Simulation summary

Li2MgCd4SiTe8 (I-4m2, no. 119)
functional: r2SCAN+rVV10
formation energy per atom: -0.58 eV per atom

Sc7Ti4N12 (P-1)
functional: r²SCAN
formation energy per atom: -2.00 eV per atom

Si11As6H6F4 (P3, no. 143)
functional: r²SCAN
formation energy per atom: -0.63 eV per atom

Au6SnGe3Si6P12 (R3m, no. 160)
functional: r²SCAN
formation energy per atom: -0.16 eV per atom

Cs2RbSbTe3 (Pnma, no. 62), no spin
functional: r2SCAN+rVV10
formation energy per atom: -0.93 eV per atom

Gd3RuN4 (Pmmm, no. 47)
functional: r²SCAN
formation energy per atom: -1.32 eV per atom

Na4Li2GeSbS2 (I4/mmm, no. 139)
functional: r²SCAN
formation energy per atom: -0.86 eV per atom

TaVNiB2 (Imm2, no. 44)
functional: r²SCAN
formation energy per atom: -0.69 eV per atom

LuZn3Hf3F21 (C2/c, no. 15)
functional: r²SCAN
formation energy per atom: -3.61 eV per atom

NaLiSi2 (C2/c, no. 15)
functional: r²SCAN
formation energy per atom: -0.11 eV per atom

KTlTi2V2O10 (Pna2_1, no. 33)
functional: r2SCAN+U
formation energy per atom: -2.62 eV per atom

CaMn2Al2 (I4/mmm, no. 139)
functional: revTPSS
formation energy per atom: 0.09 eV per atom

V2CrFe (Fm-3m, no. 225)
functional: PBEsol
formation energy per atom: -0.19 eV per atom

Ba9Sn5Br16 (Pmn2_1, no. 31)
functional: r²SCAN
formation energy per atom: -2.08 eV per atom

Y2Sc2Te3Se2S2 (P2/m, no. 10)
functional: r²SCAN
formation energy per atom: -1.72 eV per atom

Sc2O (P-3m1, no. 164)
functional: PBEsol
formation energy per atom: -2.04 eV per atom

CoNi2Ga2Ge (P2_12_12_1, no. 19)
functional: r²SCAN
formation energy per atom: -0.26 eV per atom

SrThOs4Si4 (P4/mmm, no. 123)
functional: r²SCAN
formation energy per atom: -0.68 eV per atom

LaIn14As (P4/mmm, no. 123)
functional: r2SCAN+rVV10
formation energy per atom: -0.22 eV per atom

Ti2VSn (P4_2/mmc, no. 131)
functional: LDA
formation energy per atom: -0.23 eV per atom

Hf4InGaC2 (R3m)
functional: r²SCAN
formation energy per atom: -0.75 eV per atom

ZnAl2SnAs4 (I-4, no. 82)
functional: HSE06+D3
formation energy per atom: -0.38 eV per atom

Ca2Cu9Au (Pmm2, no. 25)
functional: r²SCAN
formation energy per atom: -0.17 eV per atom

CmTiMoO6 (Pna21)
functional: r2SCAN+U
formation energy per atom: -2.94 eV per atom

Cr3O8 (Cmmm, no. 65)
functional: r²SCAN
formation energy per atom: -1.56 eV per atom

NbGaSn2 (I-42d, no. 122)
functional: r2SCAN+rVV10
formation energy per atom: 0.40 eV per atom

DyNiSn (Pnma, no. 62)
functional: r²SCAN
formation energy per atom: -0.71 eV per atom

Li5Cd4SnSb3 (P-42m, no. 111)
functional: r²SCAN
formation energy per atom: -0.43 eV per atom

Li3TaZn2As4 (I-42m)
functional: HSEsol
formation energy per atom: -0.45 eV per atom

Ba3SrSc2Ta2O12 (Pn-3m, no. 224)
functional: r²SCAN
formation energy per atom: -3.49 eV per atom

CdIn2SiAs4 (I-42m, no. 121)
functional: r2SCAN+rVV10
formation energy per atom: -0.27 eV per atom

BaGeSb2 (I-42d, no. 122)
functional: HSE06+D3
formation energy per atom: -0.50 eV per atom